{"formula": "CoCsSbCl6", "sg": "P312, #149", "xc": "r2SCAN+U+rVV10", "nearest neighbours (Co–Cl) [Å]": 2.46, "nearest neighbours (Sb–Cl) [Å]": 2.66, "nearest neighbours (Cs–Cl) [Å]": 3.42}
{"formula": "Hf-Fe-Ru compound Hf2FeRu", "sg": "P4/mmm, #123", "xc": "DFT-r2SCAN", "largest spin moment within a sphere [μB]": 1.10}
{"formula": "calcium bismuth telluride (Ca4Bi2Te)", "sg": "I-42d, #122", "xc": "r2SCAN+rVV10", "elastic constant (C11) [GPa]": 82.2, "elastic constant (C12) [GPa]": 19.2, "elastic constant (C13) [GPa]": 18.8, "elastic constant (C33) [GPa]": 76.7, "elastic constant (C44) [GPa]": 20.0, "elastic constant (C66) [GPa]": 22.4}
{"formula": "barium cobalt niobium oxide (Ba4CoNbO8)", "sg": "Cmmm, #65", "xc": "r2SCAN+U", "electron mass (along b) [m_e]": 12, "electron mass (along a) [m_e]": 32}